According to optB88-vdW//rev-vdW-DF2, the reaction NiCp2(g) + 43/4 O2(g) → Ni(s) + 10 CO2(g) + 7/2 H2(g) + 3/2 H2O(g) (remark: this method missed its lab check, putting depositions too far uphill) has a ΔE<sub>elec</sub> of reaction of -45.43 eV, a thermodynamic driving force as ΔG of reaction at 200 °C, each gas at 1 bar of -47.20 eV, a thermodynamic driving force as ΔG of reaction at 300 °C, each gas at 1 bar of -47.52 eV and a thermodynamic driving force as ΔG of reaction at 400 °C, each gas at 1 bar of -47.85 eV.
According to r2SCAN+rVV10, Nb_4 supported on non-terminated Si(100) with a p(2×2) buckled-dimer structure (most favorable adsorption geometry found, cluster unreacted with the surface) (remark: this method missed its lab check; may include a change of the surface itself; an atom lies within the surface; the intact adatom is only metastable; rests on an intact structure that is metastable against reacting with the surface; the flat form isn't level) has an adatom detachment energy (one atom, final state an isolated adatom) of 1.18 eV.
At the r2SCAN with half a core hole level, an O atom (of a hydroxyl; neighbours Ga at 1.84 Å (which has 4 O), Zn at 2.03 Å (4 O); H at 0.987 Å; 0.99 Å from the defect) at interstitial H (charge +1; as a hydroxyl; nearest metals Zn at 2.3 Å, Zn at 2.4 Å, Zn at 2.4 Å, Ga at 2.6 Å and Zn at 3.1 Å) in amorphous Ga-Zn mixed oxide with a molar Ga-to-Zn ratio of 1:5 (remark: such values missed their lab check; a learned potential made the glass; includes a lasting rearrangement of the glass) shows an O K-edge onset energy relative to that of the same atom in the defect-free cell of 2.04 eV and an O K-edge XAS spectral centroid relative to that of the same atom in the absence of the defect of 1.87 eV.
According to r²SCAN, interstitial F in amorphous In-Ga-Zn oxide (In:Ga:Zn = 1:2:1) (at a site where it rests at charge -1 as a fluoride ion, with F bonded to Ga at 2.03 Å, In at 2.32 Å, In at 2.58 Å, Fermi level at the conduction band minimum, against ½F2) (remark: a learned potential made the glass; not checked against measurements; one site in one model) has a defect formation energy, q = -1 of -3.30 eV.
At the HSE06 on r2SCAN geometries level, a PKA on the Al sublattice of aluminium trifluoride (α-AlF<sub>3</sub> (176 atoms, 0 K), recoil from a site with 6 F neighbours, about 3° from [0001], 52° from the closest bond, line passing 1.4 Å from the F atom 1.1 Å along the path, one MD trajectory after a 9.09 eV kick) (remark: not checked against measurements) shows a max. PE over trajectory frames (perfect lattice taken as zero) of 7.72 eV.
At the DD-PBE0 on HSE06 geometries level, Ni on Hf's site in HfSiO4 [I41/amd] (charge -1, spin 3/2, about Cs symmetry) shows a net unpaired spin on all hafnium atoms combined of 0.00 electrons, a net unpaired spin on all nickel atoms combined of 2.21 electrons, a net unpaired spin on all oxygen atoms combined of 0.77 electrons and a net unpaired spin on all silicon atoms combined of 0.02 electrons.
At the r²SCAN level, near-interface oxygen vacancy in a-ZrO<sub>2</sub>/a-SiO<sub>2</sub> (1.3 Å into the amorphous ZrO<sub>2</sub> from interface 2, site bonded to 3 Zr, E<sub>F</sub> at the VBM of amorphous ZrO<sub>2</sub>, vs. O<sub>2</sub> molecules) (remark: one site in one model; not checked against measurements) shows a formation energy (q = +1) of 2.60 eV and a formation energy (q = 0) of 5.66 eV.
At the r2SCAN on r2SCAN+rVV10 geometries level, an F atom (in C2F3; bonded to C; F-C 1.37 Å; one of 2 alike) of reacted hexafluorobutadiene (split into C2F3 (on N and Si), C2F2 (on N and Si) and F (on Si)) on clean β-Si<sub>3</sub>N<sub>4</sub>(0001) surface (adsorption density 0.67 nm⁻²) (remark: the surface is metastable, as it has a lower form; other products may be lower; less sure, as electrons probably drifted into a level that the hole pulls down) shows a F Bader charge (core-hole state, incl. hole charge) of 0.06 e and an extra electrons in the adsorbate's Bader volumes with the core hole relative to the ground state (overestimate of charge transfer) of 0.41.
At the PBEsol level, Mg6/Ag(111) (most favorable adsorption geometry found, cluster unreacted with the surface) (remark: the same calculation in r2SCAN+rVV10 missed its lab check) shows an average adatom–adatom binding energy per atom of the cluster, isolated-adatom reference (positive = attractive) of 0.11 eV, an adatom detachment energy (one atom, final state an isolated adatom) of 0.25 eV, an energy per atom relative to the bulk metal of -0.01 eV, a cluster binding energy per atom with respect to atoms in vacuum (> 0 if bound) of 1.73 eV, an E<sub>frag</sub> (4 + 2 atoms, fragments adsorbed) of 0.52 eV and an E<sub>frag</sub> (3 + 3 atoms, fragments adsorbed) of 0.33 eV.
At the r2SCAN+rVV10 level, free-standing TiO<sub>2</sub> in the rutile structure (P42/mnm, (110) slab, thickness = 6 cation layers) (p(2×1), clean surfaces, 2 Nd on Ti sites plus 1 O vacancy per 38 Å², dopants one cation layer below the surface) (remark: not checked against measurements; the k-mesh can miss a band edge; 4f levels left out) shows an IP (surface near the dopants) of 7.80 eV, an ionisation potential of the surface furthest from the dopants of 7.63 eV, an electron affinity E<sub>ea</sub> of the film face nearer the dopant atoms of 5.43 eV, an electron affinity (EA) at the face farther from the dopants of 5.26 eV and a calculated band-gap energy (counting any surface states) of 2.38 eV.
According to DD-r2SCAN, Mg on Si's site next to interstitial Li in α-quartz SiO2 [P3221] (net spin 1 μB at charge 0 and 0 μB at charge -1) (remark: such values missed their lab check) has an energy released on relaxing charge state 0 from the equilibrium geometry of charge state -1 to its own of 1.53 eV, a Huang–Rhys factor for lattice relaxation after the charge-state change -1 → 0, evaluated in charge state 0 of 30, an effective vibrational energy ħΩ of the charge 0 state along the 0/-1 configuration coordinate of 45 meV, an energy released on relaxing charge state -1 from the equilibrium geometry of charge state 0 to its own of 1.63 eV, a Huang–Rhys factor for lattice relaxation after the charge-state change 0 → -1, evaluated in charge state -1 of 28 and an effective vibrational energy ħΩ of the charge -1 state along the 0/-1 configuration coordinate of 52 meV.
According to HSE06-D3(BJ)//r2SCAN+rVV10, the etch step SOCl2(g) → Cl (on 1 Zn) + SOCl (on 1 S) (SOCl2 breaking its S-Cl bond) on bare zinc-blende ZnS(110) (1.22 nm² cell) (remark: not checked against measurements) has an adsorption energy before reaction (negative if bound) of -0.78 eV and an energy of reaction, separated reactants to product of -0.55 eV.
According to PBEsol ΔSCF on r2SCAN+rVV10 geometries, an O atom (bonded to C, and to Zn of the surface) of intact adsorbed HCOOH on bare wurtzite ZnO(10-10) (coverage 0.75 per nm²) (remark: not checked against measurements; at best metastable, as a reacted form is lower) has an O 1s core-level shift (CLS) from the line of O bound to C in gas-phase HCOOH of -2.77 eV.
At the TASK on r2SCAN+rVV10 geometries level, an orthorhombic (Pca2_1) Hf<sub>0.5</sub>Zr<sub>0.5</sub>O<sub>2</sub>(001) ferroelectric capacitor with Ta-terminated TaN(111) electrodes at zero bias (ordered-alloy film of 8 cation layers, rocksalt TaN strained to the film lattice, monodomain with sharp interfaces, P relative to cubic fluorite, 1/2 F added per outermost cation at the top interface, P directed away from the top electrode) (remark: not checked against measurements; an electrode reconstructed; an electrode reconstructed in the reference capacitor) shows a change in electron barrier height at the top interface relative to the stoichiometric interface of 0.38 eV.
At the binary-encounter-Bethe (BEB) theory on G0W0 levels//ωB97X-D3(BJ) level, gaseous Si(nBu)F3 (name: butyltrifluorosilane) (remark: not checked against measurements) shows an electron collisional ionisation rate coefficient in a Maxwellian plasma with kT_e = 2 eV of 1.3e-16 m³/s, an electron collisional ionisation rate coefficient in a Maxwellian plasma with kT_e = 3 eV of 1.6e-15 m³/s, an electron collisional ionisation rate coefficient in a Maxwellian plasma with kT_e = 5 eV of 1.4e-14 m³/s and an electron collisional ionisation rate coefficient in a Maxwellian plasma with kT_e = 10 eV of 9e-14 m³/s.
According to r2SCAN+rVV10, a rearranged form of bare monoclinic ZrO2(001), after adsorbing 5.6 HCl per nm² (1.07 nm² cell) (remark: a rebuilt layer, which a real surface needn't reach) has a vacuum level shift relative to the unmodified surface, referenced to the electrostatic potential deep in the slab of 0.24 eV.
According to HSE06 on r2SCAN geometries, an In atom (bonded to 5 O; 3.62 Å from the defect) at an O vacancy holding two H (charge 0; as two H on metals; the missing O was bonded to 2 Ga and 1 Zn; nearest metals Ga at 1.6 Å, Ga at 2.1 Å, Zn at 2.1 Å, Ga at 3.2 Å and In at 3.5 Å) in amorphous 10:1:1 indium-gallium-zinc oxide (remark: such values missed their lab check, which had only other elements; a learned potential made the glass; includes a lasting rearrangement of the glass) has a nuclear quadrupole interaction constant C_Q(¹¹⁵In) of -282 MHz.
According to RPBE on rescaled r2SCAN geometries, an unsupported (100) film with a thickness of 0.98 nm, made of triniobium aluminide [Pm-3n, #223] (thickness: 7 atomic layers, termination: Al/Nb on each face, T = 300 K, J ∥ more conductive in-plane <100> axis) (remark: not checked against measurements; functionals differ widely on its moments) has a ballistic electrical conductance per unit width with a rigid -0.2 eV shift of the Fermi level of 6.00 G₀/nm, a ballistic electrical conductance per unit width with a rigid -0.1 eV shift of the Fermi level of 6.03 G₀/nm, a ballistic electrical conductance per unit width with a rigid +0.1 eV shift of the Fermi level of 4.77 G₀/nm and a ballistic electrical conductance per unit width with a rigid +0.2 eV shift of the Fermi level of 4.73 G₀/nm.
According to HSE06, the F<sub>i</sub>–S<sub>C</sub> center in 4H-carborundum (4H polytype, charge 0, spin 1/2, on the hexagonal site of C, about Cs symmetry, nucleus: C with 4 Si at 1.84 to 1.88 Å, 1.84 Å from the atom with the most spin) (remark: probably depends on the cell's size) has an isotropic ¹³C hyperfine coupling constant of 48.9 MHz, a b(¹³C) (where A∥ = a + 2b) of 0.63 MHz, a Voronoi spin population of the atom of 0.027 electrons and a l = 0 projected spin population in the atom's PAW sphere of 0.006 electrons.
According to harmonic transition-state theory on optB88-vdW//rev-vdW-DF2, the transfer of CH<sub>3</sub>C(O)CHC(CH<sub>2</sub>)O from adsorbed Ni(CH<sub>3</sub>C(O)CHC(CH<sub>2</sub>)O) onto the Al-terminated Ni<sub>2</sub>Al<sub>3</sub>(10-11) surface leaving Ni as an adatom (remark: the same calculation in rev-vdW-DF2 missed its lab check on barriers; the saddle is mainly another motion than the bond's breaking) has a lg(k<sub>fwd</sub>/s⁻¹) at 200 °C of 5.0, a lg(k<sub>fwd</sub>/s⁻¹) at 300 °C of 6.6, a lg(k<sub>fwd</sub>/s⁻¹) at 400 °C of 7.8 and a lg(k<sub>rev</sub>/s⁻¹) at 300 °C, site-normalised, unit coverages of 0.5.
At the B3LYP-D4/C-PCM with no outer waters level, aqueous [Cu(C6H8N3O2)(H2O)] (distorted trigonal planar, singlet, ligand bound by 1 amine N and 1 ring N, protonated at ring N; ligand, in any protonation state: L-histidinate) shows a length of the bond between Cu and the ring N of the ligand of 1.959 Å, a copper–amine nitrogen bond length of 2.104 Å and a Cu–OH₂ distance of 2.034 Å.
At the HSE06 level, the C<sub>N</sub>–C<sub>B</sub> center in hexagonal boron nitride (at the measured lattice, charge +1, spin 1/2, about C2v symmetry, nucleus: C with 1 C at 1.43 Å and 2 B at 1.54 Å, part of the defect and with the most spin) shows an isotropic ¹³C hyperfine coupling constant of 40.7 MHz, a b(¹³C) (where A∥ = a + 2b) of 50.7 MHz, a Voronoi spin population of the atom of 0.540 electrons, a l = 0 projected spin population in the atom's PAW sphere of 0.015 electrons and a p-orbital spin population in the atom's PAW sphere of 0.283 electrons.
According to HSE06 ΔSCF on r2SCAN+rVV10 geometries, a surface O atom (bonded to 2 Ti; 1.5 Å below the adsorbate-free surface's top heavy atom) beside intact adsorbed TiCl4 on hydroxylated (001) face of anatase-phase TiO<sub>2</sub> bearing 4.7 terminal OH groups per square nanometer (adsorption density 0.78 nm⁻²) (remark: its lab check passed, but had no case like this; the real surface's full reconstruction is left out; a bond of the surface opens) has an O 1s BE (vs. E<sub>vac</sub> of the adsorbate-free surface, one-point calibration to experiment) of 535.42 eV and an O 1s BE shift from the substrate signal of -0.34 eV.
According to r2SCAN with a full core hole, an O atom (neighbours Ga at 1.76 Å (which has 4 O), Ga at 1.79 Å (4 O)) in a-InGaZnO<sub>4</sub> (low density, 5.53 g/cc) (defect-free, melt-quenched sample 5, broadened by 1 eV, energy scale aligned to the experimental peak of ZnO) (remark: not checked against measurements; a learned potential made the glass) has an O K-edge absorption intensity at the top of peak 1 of 2 (as a cross section) of 1.06 Mb and an O K-edge absorption cross section at the 2nd of 2 peaks of 0.40 Mb.
According to PBEsol on r2SCAN geometries, an extra Ni atom in amorphous InGaZnO4 (Fermi level at mid-gap) (remark: not checked against measurements; a learned potential made the glass) has a most stable charge state of 3 e.
According to r2SCAN+rVV10, a shorted capacitor of tetragonal (P4mm) KNbO3 (001) between VN(001) electrodes (16 cation planes thick, ending in NbO2 below and KO above, rock-salt VN strained to fit the film, started as one domain, polarized toward the top interface, polarity named as it started) (remark: not checked against measurements) has a bulk-averaged out-of-plane polar cation–anion offset Δz<sub>bulk</sub> of 0.14 Å.
According to r²SCAN, a Zn atom (bonded to 4 O; 3.52 Å from the defect) at an O vacancy holding one H (charge -1; as H on metal; the missing O was bonded to 2 In and 1 Zn; nearest metals In at 1.7 Å, Zn at 1.8 Å, In at 2.6 Å, Zn at 2.8 Å and In at 3.0 Å) in amorphous In-Zn mixed oxide with a molar In-to-Zn ratio of 1:5 (remark: such values missed their lab check; a learned potential made the glass; it may ionize in a larger cell; metals trap two of the electrons, and in HSE06 such forms are almost never as stable as charge +1) has a ⁶⁷Zn NMR quadrupolar coupling parameter C_Q of 25.1 MHz and an electric field gradient asymmetry parameter of 0.63.
At the ωB97X-D3(BJ) level, gaseous SbMe2Ph⁺ (doublet, cation of: dimethyl(phenyl)antimony) shows a q<sub>Hirshfeld</sub>(Sb) of 0.63 e, a net charge on each methyl ligand from Hirshfeld population analysis of 0.09 e, a Hirshfeld charge on the phenyl ligand of 0.18 e, a Hirshfeld spin population ρ<sub>spin</sub>(Sb) of 0.64, a Hirshfeld spin population of each methyl group bound to the central atom of 0.1 and a phenyl ligand spin population (Hirshfeld) of 0.17.
At the DD-r2SCAN level, the point defect Fe<sub>Ge</sub> in germanium-I (most favourable atomic arrangement for each defect charge) (remark: the spin is unsure) shows an elastic dipole P at charge -1, Fermi level at the valence band maximum, with P<sub>ij</sub> = P δ<sub>ij</sub> (positive for expansion of the host) of 0.6 eV.
According to ωB97M-V/SMD//B3LYP-D4, the first intermediate in the aqueous cleavage of the B-O bond of BF2-OSi(OH)3 (a cluster model of borosilicate glass) by HF with HCl (3 further explicit waters, etchant at 1 mol/L, its parts already together, associative path; at this point: adduct) has a Wiberg bond order (WBO) of the boron–oxygen bond to the leaving group of 0.73, a central B atomic charge (IAO) of 1.07 e and a q<sub>IAO</sub>(leaving O) of -0.90 e.
At the PBEsol level, zirconium(III) nitride [Fm-3m, #225] (under [211] uniaxial tensile stress) (remark: not checked against measurements) shows a critical engineering strain ε<sub>c</sub> at peak tensile stress of 17.5 %.
According to r²SCAN, an In atom (bonded to 5 O at 2.08 to 2.36 Å) in amorphous 1:3:6 indium-gallium-zinc oxide (non-defective cell, melt-quench realization 6) (remark: such values missed their lab check, which had only other elements; a learned potential made the glass) has a nuclear quadrupole interaction constant C_Q(¹¹⁵In) of 285 MHz and an electric field gradient asymmetry parameter of 0.33.